Simulation summary

## tetragonal zinc tin oxide (ZnSnO2) (P4mm, #99), at 3 GPa
vdW-DF-cx results
CBM effective mass: 0.46 m_e

## orthorhombic magnesium gallium aluminum oxide (MgGaAlO4) (Imma, #74)
PBE+D4 results
CBM effective mass: 0.33 m_e

## rhombohedral MgGeSi2O6 (R3, #146)
LDA+U results
CBM effective mass: 1.07 m_e

## TaNbO5 (P2/m)
PBEsol results
remark: doubtful
CBM effective mass: 0.65 m_e